DFT results

LDA (VWN) gives Na2ZrF6 (space group P-31m) a conduction-band effective mass of 5.48 m0.

DFT (r2SCAN) predicts that F6 In2 Ti1 (space group C2/m, #12) (remark: doubtful: it relaxed to a cell whose proportions differ from the given one's by over 8%) has a conduction-band effective mass of 2.04 m0.

DFT (LDA) gives Hg1 Li1 Nb1 Pt1 (space group F-43m, #216) a conduction-band effective mass of 2.94 m0.

LDA (VWN) predicts that Cl1 La1 Te1 (space group P63mc, #186) has a conduction-band effective mass of 1.35 m0.

DFT (PBEsol) gives Ca4 Cs2 K1 Rb1 Sb4 (space group I4mm, #107) (remark: doubtful) a conduction-band effective mass of 0.59 m0.

r2SCAN-L gives Mo1 N3 Sc1 (space group Pmc21, #26) a conduction-band effective mass of 0.88 m0.

HSE12s predicts that MgAs2 (space group I4122) has a conduction-band effective mass of 0.16 m0.

DFT (r2SCAN) gives La1 Pt1 Sb1 (space group F-43m, #216) a conduction-band effective mass of 0.03 m0.

DFT (PBEsol) gives Cd3 Mg2 Se6 Zn1 (space group P1, #1) a conduction-band effective mass of 0.12 m0.

revTPSS predicts that LiNaAlGaS4 (space group I-4) has a conduction-band effective mass of 0.36 m0.

hybrid DFT (HSE06) gives Ga1 Li2 S4 Sc1 (space group I-4, #82) a conduction-band effective mass of 0.75 m0.

DFT (r2SCAN) gives Cu4 K4 S3 Se1 (space group Imm2, #44) a conduction-band effective mass of 0.18 m0.

DFT (PBEsol) gives AgScSiSe4 (space group I-4) a conduction-band effective mass of 0.69 m0.

WC gives Cd1 Pb3 S4 (space group R-3m, #166) (remark: doubtful) a conduction-band effective mass of 0.17 m0.

DFT (PBEsol) gives Hf1 N2 Zn1 (space group I41/amd, #141) a conduction-band effective mass of 0.39 m0.

r2SCAN+rVV10 predicts that Br4 Co3 F4 Ni1 (space group Cm, #8) (remark: doubtful) has a conduction-band effective mass of 8.55 m0.

DFT (r2SCAN) gives MgCuInTe3 (space group Cm) a conduction-band effective mass of 0.12 m0.

AM05 predicts that Mg1 O3 V1 (space group Cmcm, #63) (remark: doubtful) has a conduction-band effective mass of 1.99 m0.

HSE06+D3(BJ) gives Bi2 Br1 Cl2 I3 (space group P1, #1) a conduction-band effective mass of 0.55 m0.

TASK gives K2BaSrI6 (space group R3) a conduction-band effective mass of 1.74 m0.

HISS+SOC predicts that Li2 Mg1 Sn1 Te4 (space group I-4, #82) (remark: doubtful) has a conduction-band effective mass of 0.57 m0.

DFT (r2SCAN) gives Bi1 F5 K2 O1 (space group I4mm, #107) a conduction-band effective mass of 0.99 m0.

SCAN+rVV10 predicts that As2 B4 P1 Sb1 (space group Pmm2, #25) has a conduction-band effective mass of 0.32 m0.

DFT (r2SCAN) predicts that Cu2 O4 Sr1 (space group I41/a, #88) has a conduction-band effective mass of 6.12 m0.